Relaxed structures from a DFT study of anatase TiO2 with 1 In for Ti and 1 Sb for Ti in 16 formula units; lowest arrangement found, stress-free

They can include metastable forms, forms that only their symmetry keeps from distorting, and reference structures, such as a clean host or a free molecule. Many lattices were held, and may come from another functional. Learned potentials proposed many of the starting structures, and made any amorphous part.

A crystal, started in the anatase structure (InTi14SbO32), loosely relaxed in PBEsol with the lattice free:
{"group": "Pm", "cell": {"a": 7.582, "b": 7.596, "c": 9.722, "beta": 90.12}, "sites": [["In", "1a", 0.4989, 0, 0.7423], ["O", "1a", 0.234, 0, 0.6909], ["O", "1a", 0.2477, 0, 0.286], ["O", "1a", 0.4993, 0, 0.5199], ["O", "1a", 0.4996, 0, 0.9733], ["O", "1a", 0.7515, 0, 0.2856], ["O", "1a", 0.7641, 0, 0.6907], ["O", "1a", 0.9976, 0, 0.5281], ["O", "1a", 0.9992, 0, 0.9543], ["O", "1b", 0.2447, 0.5, 0.7035], ["O", "1b", 0.2497, 0.5, 0.292], ["O", "1b", 0.4991, 0.5, 0.5467], ["O", "1b", 0.4997, 0.5, 0.9644], ["O", "1b", 0.7516, 0.5, 0.2913], ["O", "1b", 0.7542, 0.5, 0.7035], ["O", "1b", 0.999, 0.5, 0.5438], ["O", "1b", 0.9998, 0.5, 0.9554], ["O", "2c", 0.0004, 0.2524, 0.2067], ["O", "2c", 0.2454, 0.2521, 0.4517], ["O", "2c", 0.2473, 0.2503, 0.0457], ["O", "2c", 0.4995, 0.2558, 0.806], ["O", "2c", 0.5002, 0.2535, 0.2102], ["O", "2c", 0.7519, 0.2525, 0.4511], ["O", "2c", 0.7525, 0.2506, 0.0456], ["O", "2c", 0.9996, 0.2503, 0.7959], ["Sb", "1b", 0.4996, 0.5, 0.7543], ["Ti", "1a", 0.236, 0, 0.4914], ["Ti", "1a", 0.7416, 0, 0.4897], ["Ti", "1a", 0.9983, 0, 0.7458], ["Ti", "1b", 0.2422, 0.5, 0.4923], ["Ti", "1b", 0.7555, 0.5, 0.4921], ["Ti", "1b", 0.9995, 0.5, 0.7557], ["Ti", "2c", 0.248, 0.2492, 0.2494], ["Ti", "2c", 0.4997, 0.2442, 0.0126], ["Ti", "2c", 0.7549, 0.2497, 0.2489], ["Ti", "2c", 0.9999, 0.2474, 0.9987]]}

A crystal, started in the anatase structure (InTi14SbO32), loosely relaxed in PBEsol with the lattice free:
{"group": "C2", "cell": {"a": 10.724, "b": 10.724, "c": 9.744, "beta": 90.06}, "sites": [["In", "2b", 0, 0.0006, 0.5], ["O", "4c", 0.0001, 0.5008, 0.7053], ["O", "4c", 0.0002, 0.7494, 0.2025], ["O", "4c", 0.0002, 0.0007, 0.7265], ["O", "4c", 0.0008, 0.2521, 0.7976], ["O", "4c", 0.1242, 0.377, 0.9572], ["O", "4c", 0.1243, 0.6254, 0.0429], ["O", "4c", 0.1264, 0.1275, 0.0379], ["O", "4c", 0.1266, 0.8745, 0.9621], ["O", "4c", 0.1268, 0.6277, 0.453], ["O", "4c", 0.1269, 0.3739, 0.547], ["O", "4c", 0.131, 0.1318, 0.4418], ["O", "4c", 0.1311, 0.8697, 0.5582], ["O", "4c", 0.2485, 0.5012, 0.2025], ["O", "4c", 0.2489, 0.5002, 0.7976], ["O", "4c", 0.2497, 0.2506, 0.2831], ["O", "4c", 0.2499, 0.7507, 0.2952], ["Sb", "2b", 0, 0.5008, 0.5], ["Ti", "2a", 0, 0.2509, 0], ["Ti", "2a", 0, 0.7523, 0], ["Ti", "4c", 0.1224, 0.1233, 0.2423], ["Ti", "4c", 0.1267, 0.8743, 0.7575], ["Ti", "4c", 0.1286, 0.6295, 0.2428], ["Ti", "4c", 0.129, 0.372, 0.7572], ["Ti", "4c", 0.2493, 0.0015, 0], ["Ti", "4c", 0.2499, 0.2506, 0.4896]]}

A crystal, started in the anatase structure (1 In, 32 O, 1 Sb and 14 Ti atoms), relaxed in PBEsol with the lattice free:
48
Lattice="7.5754 0.0001 0.0057 0.0001 7.6032 -0.0012 0.0069 -0.0014 9.7185" pbc="T T T"
O 7.571 1.88 0.432
O 7.572 5.7 0.424
O 3.785 1.783 0.508
O 3.785 5.806 0.545
O 7.576 3.797 1.968
O 7.573 7.586 1.98
O 3.785 3.822 2.149
O 3.785 7.568 2.097
Ti 7.572 1.899 2.354
Ti 7.573 5.696 2.415
Sb 3.785 1.891 2.484
Ti 3.786 5.718 2.529
O 1.847 1.881 2.876
O 5.722 1.882 2.879
O 1.871 5.704 2.874
O 5.699 5.703 2.878
O 7.57 1.873 4.434
O 7.571 5.702 4.435
O 3.784 1.871 4.469
O 3.785 5.708 4.469
Ti 1.819 1.872 4.929
Ti 5.739 1.874 4.935
Ti 1.859 5.693 4.85
Ti 5.696 5.69 4.856
O 1.868 3.792 5.232
O 5.71 3.792 5.238
O 1.872 7.585 5.271
O 5.694 7.585 5.279
O 1.888 1.869 6.836
O 5.697 1.872 6.843
O 1.879 5.709 6.833
O 5.706 5.707 6.84
Ti 1.945 3.808 7.205
Ti 5.762 3.808 7.22
Ti 1.89 7.569 7.275
Ti 5.699 7.569 7.28
O 3.792 3.799 7.507
O 0.012 3.786 7.58
O 3.792 7.579 7.713
O 7.58 7.596 7.699
O 1.795 3.792 9.162
O 5.792 3.793 9.166
O 1.885 7.578 9.258
O 5.697 7.577 9.262
Ti 0.01 3.801 9.675
In 3.795 3.813 9.675
Ti 3.791 7.539 9.678
Ti 7.579 7.566 9.709

A crystal, started in the anatase structure (1 In, 32 O, 1 Sb and 14 Ti atoms), relaxed in r2SCAN+rVV10 with the lattice free:
48
Lattice="7.5845 0.0001 0.0043 0.0001 7.6069 -0.0014 0.0052 -0.0017 9.6801" pbc="T T T"
O 7.582 1.882 0.421
O 7.582 5.702 0.414
O 3.79 1.787 0.506
O 3.79 5.807 0.533
O 7.584 3.797 1.967
O 7.582 7.591 1.977
O 3.79 7.579 2.107
O 3.79 3.815 2.153
Ti 7.581 1.9 2.348
Ti 7.582 5.695 2.403
Sb 3.79 1.892 2.473
Ti 3.79 5.72 2.51
O 1.858 1.882 2.849
O 5.721 1.882 2.851
O 1.876 5.704 2.853
O 5.704 5.704 2.856
O 7.58 1.873 4.415
O 7.581 5.706 4.419
O 3.79 1.874 4.45
O 3.79 5.709 4.455
Ti 1.865 5.695 4.829
Ti 5.703 5.693 4.833
Ti 1.826 1.876 4.904
Ti 5.745 1.877 4.908
O 1.868 3.792 5.206
O 5.719 3.793 5.21
O 1.877 7.59 5.244
O 5.7 7.59 5.249
O 1.887 1.871 6.813
O 5.704 1.873 6.818
O 1.882 5.71 6.812
O 5.71 5.708 6.817
Ti 1.931 3.808 7.186
Ti 5.744 3.809 7.195
Ti 1.89 7.573 7.247
Ti 5.705 7.573 7.25
O 3.795 3.798 7.474
O 0.008 3.788 7.551
O 3.795 7.584 7.677
O 7.588 7.597 7.661
O 1.802 3.793 9.137
O 5.793 3.794 9.14
O 1.888 7.584 9.229
O 5.702 7.584 9.232
Ti 0.008 3.802 9.629
In 3.798 3.813 9.641
Ti 3.795 7.546 9.641
Ti 7.587 7.573 9.671

A crystal, started in the anatase structure (InTi14SbO32), relaxed in LDA with the lattice free:
{"group": "Pm", "cell": {"a": 7.544, "b": 7.515, "c": 9.633, "beta": 90.03}, "sites": [["In", "1b", 0.5016, 0.5, 0.9952], ["O", "1a", 0.2463, 0, 0.4555], ["O", "1a", 0.2473, 0, 0.0433], ["O", "1a", 0.4979, 0, 0.7808], ["O", "1a", 0.4992, 0, 0.2025], ["O", "1a", 0.7495, 0, 0.0429], ["O", "1a", 0.75, 0, 0.4559], ["O", "1a", 0.9979, 0, 0.2036], ["O", "1a", 0.9995, 0, 0.7916], ["O", "1b", 0.2348, 0.5, 0.0514], ["O", "1b", 0.246, 0.5, 0.4601], ["O", "1b", 0.4999, 0.5, 0.7716], ["O", "1b", 0.5026, 0.5, 0.2215], ["O", "1b", 0.7508, 0.5, 0.4602], ["O", "1b", 0.763, 0.5, 0.0557], ["O", "1b", 0.9954, 0.5, 0.215], ["O", "1b", 0.997, 0.5, 0.7928], ["O", "2c", 0.2463, 0.2486, 0.7042], ["O", "2c", 0.2473, 0.2444, 0.2958], ["O", "2c", 0.4987, 0.2463, 0.538], ["O", "2c", 0.499, 0.2368, 0.9432], ["O", "2c", 0.7504, 0.2475, 0.2953], ["O", "2c", 0.7508, 0.2469, 0.7035], ["O", "2c", 0.9967, 0.2486, 0.953], ["O", "2c", 0.9978, 0.2478, 0.5424], ["Sb", "1b", 0.2486, 0.5, 0.2552], ["Ti", "1a", 0.2495, 0, 0.2421], ["Ti", "1a", 0.4999, 0, 0.9953], ["Ti", "1a", 0.7488, 0, 0.2479], ["Ti", "1a", 0.9957, 0, 0.9986], ["Ti", "1b", 0.7516, 0.5, 0.2597], ["Ti", "1b", 0.9919, 0.5, 0.9956], ["Ti", "2c", 0.2467, 0.2416, 0.5072], ["Ti", "2c", 0.501, 0.2483, 0.742], ["Ti", "2c", 0.7489, 0.2469, 0.4991], ["Ti", "2c", 0.9959, 0.2486, 0.7487]]}
